DFT results

Ti2WCo3Ge3 [Amm2], (010) surface, 5.2 Å film by HSEsol -> total magnetic moment per atom 0.78 μ_B/atom
rhombohedral RhCoPt2 [R-3m] by HSEsol (remark: doubtful: the cells may be in different spin or electronic states, so their differences needn't come from the stated change) -> total magnetic moment per atom 0.67 μ_B/atom
(100) tetragonal MoCoGa surface [I4mm], 11.0 Å film by vdW-DF2 -> total magnetic moment per atom 0.21 μ_B/atom
(010) monoclinic RuRh2Co2Al5 surface [Cm], 4.1 Å film by r2SCAN -> total magnetic moment per atom 0.31 μ_B/atom